First-principles data

r2SCAN+rVV10 with HSE06 band edges gives Ga4GeO8(001) contacted by Hf(10-11) (remark: this method failed a lab check: a barrier's change between two metals on one substrate) an electron barrier of 0.37 eV and a hole barrier of 3.88 eV. DFT-r2SCAN gives Y_Ni substitutional defect at the interface between NiSi(101) and Si(111) (0.97×10¹⁴ cm⁻²) (remark: another sort of site lies lower; an idealized interface; this method failed its lab check) a segregation energy (from the interior of NiSi) of -3.35 eV and a shift of the electron barrier (doped less clean) of -0.05 eV. r2SCAN+rVV10 predicts that single-layer ZrS2 in contact with Y(10-10) has a unrelaxed work of separation of 2.991 J/m², a spacing of 1.616 Å, a work function of the contact of 3.495 eV and a change of vacuum level on adding the sheet of 1.819 eV. In the lab, Cu on ZrO2 shows a Schottky barrier for electrons of 3.25 eV (ALD film on (100) Si, internal photoemission). r2SCAN+rVV10 with HSE06 band edges gives monoclinic ZrO2(110) contacted by Cu(111) (remark: this method failed a lab check: a barrier's change between two metals on one substrate) an electron barrier of 1.76 eV and a hole barrier of 3.45 eV. DFT-r2SCAN gives a Ru3Fe gate electrode on a-Al2O3 (remark: a learned potential made the glass) a work function of the parted electrode of 4.586 eV and a unrelaxed work of separation of 1.558 J/m². DFT-r2SCAN predicts that Mo8P5 in contact with InAlAs2(001) has an interface energy of 1.14 J/m². r2SCAN+rVV10 gives the BaBiO3(111)/NiO(100) interface a work of separation of 1.15 J/m², a shortest distance across of 1.92 Å and an interface dipole of -0.10 eV. r2SCAN+rVV10 gives the SrV2O6(001)/Li2CN2(101) interface a work of separation of 0.64 J/m², a shortest distance across of 1.97 Å and an interface dipole of 0.33 eV.